First-principles data

Compound; Symmetry; experiment; Theory; CBM effective mass [m_e]
Sr₃Mg₅BeN₆; Cmc2₁; -; r2SCAN+rVV10; 0.28
α-SnS; Pnma; electron mass = 0.45 m_e (density-of-states, approximate); r2SCAN; 0.27
Lu2GeS4; C2/m; -; r2SCAN+rVV10; 0.61
cubic perovskite BaTiO₃; -; BaTiO3 (phase not stated): electron mass = 10 m_e (smallest effective mass, slightly oxygen-deficient); r2SCAN; 0.72
AgHg2AsCl2; I-42d; -; r2SCAN; 0.21
CrGeTe₃; R3̄; -; r2SCAN+rVV10; 0.43
AgP8I; Pc; -; r2SCAN; 0.32
Li2TeO3; C2/c; -; r2SCAN+rVV10; 2.09
Rb₂AgBiCl₆; Fm3̄m; -; r2SCAN; 0.39
MoTeSe; Pnnm; -; r2SCAN; 0.44
Ag₂TeI₆; P3̄1m; -; r2SCAN+D4; 0.71
NaLaHgSe3; R3m; -; r2SCAN+rVV10; 0.17